{"formula": "bare NiSi (010) substrate (Pnma axes, b < a, c)", "case": "surface Si atom (bonded to 4 Ni and Si, and to Cl and Hf of the adsorbate; 0.1 Å below the adsorbate-free surface's top heavy atom) beside intact adsorbed HfCl4, coverage 0.89 per nm²", "xc": "r2SCAN+rVV10", "remark": "the thin slab distorts; the surface is metastable, as it has a lower form", "length of the shortest silicon–nickel bond [Å]": 2.32, "length of the longest silicon–nickel bond [Å]": 2.44, "bonded Si–Si distance [Å]": 2.50, "Si(surface)-Cl(adsorbate) bond distance [Å]": 2.25, "Si(surface)-Hf(adsorbate) bond distance [Å]": 3.08}
{"formula": "vacuum-separated ZrO₂ (110) slab containing 8 cation layers and constructed from the monoclinic structure (space group P21/c)", "case": "at -3% biaxial strain, bare", "xc": "one-shot HSE06 on r2SCAN+rVV10 orbitals and geometries", "remark": "not checked against measurements; the k-mesh can miss a band edge", "two-surface average ionization energy (IE) [eV]": 6.66, "mean electron affinity of the two faces [eV]": 1.43, "calculated Eg (counting any surface states) [eV]": 5.2}
{"formula": "Be-substituted polar orthorhombic ZrO₂ with Be on 3.12% of cation sites and 1.56% of the O sites vacant to compensate it", "case": "stress-free, one quasi-random Zr31BeO63 cell", "xc": "r2SCAN+rVV10", "ρ [g/cm³]": 5.880, "effective polar phonon frequency [1/cm]": 299}
{"formula": "clean (100) surface of silicon with p(2×2) ordering of buckled dimers", "case": "N atom (bonded to 2 C and Al) of intact adsorbed Al(NMe2)3, coverage 0.85 per nm²", "xc": "r2SCAN ΔSCF on r2SCAN+rVV10 geometries", "remark": "its lab check passed, but had no case like this", "BE(N 1s) relative to E_vac of the surface prior to adsorption (single-line experimental calibration) [eV]": 403.35}
{"formula": "bare Mo(110) surface", "case": "reaction MoCp2H2 → C10H11Mo* + H* (by C-H scission; MoCp2H2 = bis(cyclopentadienyl)dihydridomolybdenum) at a full inhibitor layer of butanethiol (bound by BuSH → C4H9S* + ½ H2; 5.9 per nm²), less one molecule per cell,, 1.54 nm² cell, gas at 10 Pa", "xc": "transition-state theory on optB88-vdW//r2SCAN+rVV10", "remark": "not checked against measurements; from a constrained structure, not a true saddle; the inhibitors move aside, over an unknown barrier; the top may be a constrained point on the way into the layer; with estimated vibrations", "activation energy of the reaction from the adsorbed state, from the local Arrhenius slope at 250 °C [eV]": 1.26, "log10 of the surface reaction rate constant relative to the adsorbed state, k in s⁻¹, T = 250 °C": -0.1, "log10 of the back-reaction rate constant in s⁻¹ at 250 °C": 10.4, "log10 of the reactive sticking probability at 250 °C": -11.3}
{"formula": "amorphous In-Ga-O with In:Ga = 1:2", "case": "Ga atom (bonded to 4 O at 1.82 to 1.84 Å), defect-free, quenched sample 1", "xc": "r2SCAN with semicore states", "remark": "such values missed their lab check; a learned potential made the glass", "NQCC C_Q for Ga-71 [MHz]": -14.2}
{"formula": "vacuum-separated HfO₂ (110) slab containing 3 cation planes and constructed from the cubic structure (space group Fm-3m)", "case": "bare, held to its symmetry", "xc": "r2SCAN+rVV10", "remark": "the same calculation in HSE06 missed its lab check; keeps its phase only while its symmetry is held; the k-mesh can miss a band edge", "ionisation energy I from bulk Ev (mean of top and bottom faces) [eV]": 5.60}
{"formula": "cobalt disilicide", "sg": "Fm3̄m", "case": "H atoms randomly occupying interstitial sites, 2.9 per 100 lattice sites, atoms at rest, averaged over directions", "xc": "r2SCAN + Kubo-Greenwood on PBEsol geometries", "remark": "not checked against measurements; the extrapolation to zero broadening is over 20% unsure", "residual (zero-temperature) resistivity [micro-ohm cm]": 4.4, "residual electrical resistivity normalized by defect concentration [μΩ cm per % of sites]": 1.5}